Simulation summary

rhombohedral CNNbTi(11-20) surface [R3m, #160], 9.2 Å slab by PBEsol => mean distance to the nearest neighbour 2.076 Å, distance between the film's outermost nuclei 7.713 Å, shortest distance between two atoms 1.970 Å
beta-tin Si(0 0 1) surface [I41/amd, #141], 16.5 Å slab by PBEsol => mean distance to the nearest neighbour 2.431 Å, distance between the film's outermost nuclei 15.07 Å, shortest distance between two atoms 2.387 Å
rhombohedral AlIn4N2Sb3(11-20) surface [R3m, #160], 8.3 Å slab by PBE => mean distance to the nearest neighbour 2.392 Å, distance between the film's outermost nuclei 7.802 Å, shortest distance between two atoms 2.117 Å
orthorhombic HfO2 (hafnium oxide) [Pca21, #29], (1 0 0) surface, 7.9 Å slab by PBE => mean distance to the nearest neighbour 2.014 Å, distance between the film's outermost nuclei 7.419 Å, shortest distance between two atoms 1.979 Å
tetragonal ordered Mg0.5Zn0.5O(1 1 0) surface [P4/mmm, #123], 6.4 Å slab by PBE => mean distance to the nearest neighbour 2.133 Å, distance between the film's outermost nuclei 4.408 Å, shortest distance between two atoms 2.104 Å
monoclinic YTaO4 (yttrium tantalum oxide) [P21, #4], (1 0 0) surface, 15.3 Å slab by PBEsol => mean distance to the nearest neighbour 2.008 Å, distance between the film's outermost nuclei 14.65 Å, shortest distance between two atoms 1.838 Å
monoclinic Ga5InSeTe5 [Cm, #8], nanosheet, 2L by PBE+D3(BJ) => mean distance to the nearest neighbour 2.580 Å, height between the outermost atoms 12.88 Å, mean spacing of the layers 7.392 Å
trigonal ordered In0.5Al0.5Sb0.5As0.5(11-20) surface [P3m1, #156], 15.3 Å slab by PBE => mean distance to the nearest neighbour 2.572 Å, distance between the film's outermost nuclei 13.69 Å, shortest distance between two atoms 2.427 Å